Crystal & Space group & System & Functional & Remark & Result \\
\hline
orthorhombic Al$_{2}$AsP & Pmc2$_{1}$, #26 & - & r²SCAN & - & calculated electronic band gap 2.04 eV \\
triclinic Ba$_{3}$PtO$_{4}$ & P$\bar{1}$, #2 & - & r²SCAN & - & bulk modulus B$_{0}$ 92 GPa \\
hexagonal ZrTaC$_{2}$ & P6$_{3}$/mmc, #194 & (10$\bar{1}$0) surface & r²SCAN & - & specific surface energy 2.34 J m⁻² \\
trigonal Nb$_{7}$Tl$_{2}$C$_{6}$ & P$\bar{3}$m1, #164 & - & r²SCAN & - & mass per unit volume 9.26 g/cm³; E$_{coh}$ 6.83 eV/atom; N(E$_{F}$) 0.274 per eV per atom \\
tetragonal AlTi$_{2}$N$_{3}$ & P4/nmm, #129 & - & r²SCAN & - & magnetic moment per atom 0.00 μB/atom \\
trigonal HgZn$_{3}$Si$_{21}$P$_{3}$ & P$\bar{3}$1m, #162 & - & r2SCAN+rVV10 & - & area-weighted mean surface energy from the Wulff construction 0.51 J m⁻²; Wulff area fraction of the main facet family 76 %; Wulff shape flatness 5.89; elongation of the equilibrium crystal shape 1; formation energy at a particle size of 5 nm 0.105 eV/atom \\
monoclinic Pb$_{4}$BiMn$_{5}$Te$_{10}$ & C2/m, #12 & - & r2SCAN+rVV10 & - & mass per unit volume 7.44 g/cm³; decomposition energy (negative if stable) 84 meV atom⁻¹; E$_{coh}$ 3.28 eV/atom; N(E$_{F}$) 0.28 per eV per atom \\
triclinic Sr$_{8}$HfIr$_{4}$Ta$_{3}$O$_{24}$ & P$\bar{1}$, #2 & - & r²SCAN & the magnetic order is undecided & maximum local magnetic moment 0.16 μB; spontaneous magnetization 0.02 T; spin polarization ratio at the Fermi energy (absolute value) 82 %; FM stabilisation energy against the most favourable competing order 8 meV per magnetic atom \\
monoclinic KCr$_{15}$S$_{24}$ & P2, #3 & - & r²SCAN & - & mass per unit volume 3.21 g/cm³; E$_{coh}$ 4.11 eV/atom; N(E$_{F}$) 0.312 per eV per atom \\
triclinic Li$_{2}$Mo$_{3}$Te$_{4}$ & P$\bar{1}$, #2 & (100) surface & r2SCAN+rVV10 & - & valence band maximum below the vacuum level 3.98 eV \\
tetragonal Mn$_{3}$Ge$_{5}$ & P$\bar{4}$n2, #118 & - & r²SCAN & - & average vacancy-set energy 0.69 eV \\
Mg23ZnSb4As4N8 & Pmm2 & - & r²SCAN & - & elastic shear modulus 71 GPa; Young modulus 169 GPa \\